Computed values

r2SCAN gives the (100) surface of Sr3Mg2Zn7 (space group C2/m) (14.0 Å film) a surface energy σ of 0.71 J/m^2.
SevenNet-l3i5 (machine-learned potential) predicts that Cs2PdAuO4 (010) (space group Amm2) (10.4 Å film) has a surface energy σ of 0.16 J/m^2.
r²SCAN+rVV10 predicts that Co3Ga (100) (space group I4/mmm) (3.6 Å film) has a surface energy σ of 2.24 J/m^2.
r²SCAN+SOC gives Rh3Si (101) (space group I4/mcm) (8.6 Å film) a surface energy σ of 2.07 J/m^2.
N12 gives the (101) surface of Mg5Pt3 (space group I4/mcm) (9.4 Å film) (remark: doubtful: it includes the strain energy of another functional's geometry) a surface energy σ of 1.19 J/m^2.
SevenNet-0 (machine-learned potential) predicts that Mg4CuGa (001) (space group C2/c) (9.5 Å film) has a surface energy σ of 0.75 J/m^2.
rev-vdW-DF2 predicts that the (110) surface of PtAgCu2 (space group P4/mmm) (7.9 Å film) (remark: doubtful: it includes the strain energy of another functional's geometry) has a surface energy σ of 1.71 J/m^2.
r2SCAN predicts that the (11-20) surface of FeCoNi2 (space group P-3m1) (6.2 Å film) has a surface energy σ of 2.44 J/m^2.
optB88-vdW predicts that Sr2MgBi2 (110) (space group Cmc21) (14.1 Å film) (remark: doubtful: it includes the strain energy of another functional's geometry) has a surface energy σ of 0.88 J/m^2.
PBEsol gives MnIr5 (010) (space group Cmmm) (5.7 Å film) a surface energy σ of 3.12 J/m^2.
HSE06 gives LaAu6 (100) (space group C2/c) (7.7 Å film) (remark: doubtful: it includes the strain energy of another functional's geometry) a surface energy σ of 0.93 J/m^2.
HSE06 gives the (11-20) surface of MoPd3 (space group R-3m) (4.1 Å film) (remark: doubtful: it includes the strain energy of another functional's geometry) a surface energy σ of 1.78 J/m^2.